Q: What does r2SCAN give for low-density amorphous InGaZnO4 (4.75 g/cm³) with one O atom replaced by N (charge +1, as N bonded to an O, with O bonded to In at 2.19 Å, In at 2.20 Å, and N bonded to Ga at 1.92 Å, In at 2.22 Å, In at 2.28 Å) (remark: a learned potential made the glass; the holes would rather be in the valence band)?
A: The R_O-N is 1.570 Å, the highest harmonic LVM wavenumber of the defect in a rigid host is 727 cm⁻¹, the net Bader charge of that oxygen atom is -0.87 e and the net Bader charge of that nitrogen atom is -0.92 e.